Computed values

Pb3SnSe3Te (space group R3m, rhombohedral), (0001) plane strained biaxially by -1% | DFT (PBEsol) | energy relative to the unstrained cell: 1.293 meV/atom | mean in-plane stress, positive in tension: -0.687 GPa
InAlTe2 (space group Cm, monoclinic) | DFT (PBEsol) | volume: 30 Å³/atom